According to PBEsol, a monoclinic Ni₂GeSi(010) slab [P2₁/m, no. 11] (6.8 Å thick film) (remark: doubtful: it includes the strain energy of another functional's geometry) has a specific surface energy of 2.01 J/m^2. At the r2SCAN+rVV10 level, a fcc Cu(001) slab (3.6 Å thick film) (remark: doubtful: it includes the strain energy of another functional's geometry) shows a specific surface energy of 1.96 J/m^2. In the lab, Cu (Fm-3m) shows a mean surface energy of 1.67 J/m² (solid-vapour, used for boundary data at 1065 C). At the r²SCAN level, a C40 HfSn₂(0001) slab (12.6 Å thick film) (remark: doubtful: it includes the strain energy of another functional's geometry) shows a specific surface energy of 1.29 J/m^2. At the rSCAN level, the (11-20) surface of gamma-MoC [P-6m2] (10.2 Å film) (remark: doubtful: it includes the strain energy of another functional's geometry) shows a specific surface energy of 3.53 J/m^2. According to PBE, a monoclinic TiTa₂W₃(100) slab [P2/m, no. 10] (8.4 Å thick film) has a specific surface energy of 3.13 J/m^2. According to LDA, a zinc blende AlAs(110) slab [F4̄3m, no. 216] (4.1 Å thick film) (remark: doubtful: it includes the strain energy of another functional's geometry) has a specific surface energy of 0.74 J/m^2. According to PBE, a trigonal Ga₂AlN₃(112̄0) slab [P3m1, no. 156] (6.4 Å thick film) has a specific surface energy of 1.85 J/m^2. At the LDA level, the (010) surface of Tl2BiSbSe4 [C2/m] (6.3 Å film) (remark: doubtful: it includes the strain energy of another functional's geometry) shows a specific surface energy of 0.63 J/m^2. At the PBE level, the (11-20) surface of NbVC [P3m1] (7.6 Å film) shows a specific surface energy of 3.02 J/m^2. At the LDA level, the (001) surface of W2Mo [I4/mmm] (18.9 Å film) (remark: doubtful: it includes the strain energy of another functional's geometry) shows a specific surface energy of 4.42 J/m^2. At the WC level, a CaF2-type NiSi₂(111) slab (18.7 Å thick film) (remark: doubtful: it includes the strain energy of another functional's geometry) shows a specific surface energy of 1.20 J/m^2. At the vdW-DF-cx level, a beta-Si₃N₄(0001) slab [P6₃/m, no. 176] (5.8 Å thick film) (remark: doubtful: it includes the strain energy of another functional's geometry) shows a specific surface energy of 3.06 J/m^2. Experiment gives Si3N4 (phase not stated) a mean surface energy of 1.8 J/m² (clean powder).